Computed values

When VPdPt₂ in P4/mmm is calculated with rev-vdW-DF2 (remark: doubtful: it includes the strain energy of another functional's geometry), the VPt₃–VPd₃ mixing energy (Pm-3m endmembers as reference) is -16.56 meV atom⁻¹.
We ran SCAN on VPd₂Pt in P4/mmm (remark: doubtful: it includes the strain energy of another functional's geometry) and found that its VPt₃–VPd₃ mixing energy (Pm-3m endmembers as reference) is -37.20 meV atom⁻¹.